First-principles data

With scalar-relativistic r2SCAN, we obtain for the isolated neutral N–Re diatomic system (lowest electronic state found, spin-unrestricted) a number of excess majority-spin electrons at a distance of 1.1 Å of 2 and a number of excess majority-spin electrons at a distance of 1.2 Å of 2.
Calculations on the isolated neutral Na–Rb diatomic system (lowest electronic state found, spin-unrestricted) with scalar-relativistic PBE0 (remark: unlike r2SCAN's) yield a number of excess majority-spin electrons at a distance of 0.8 Å of 0.00.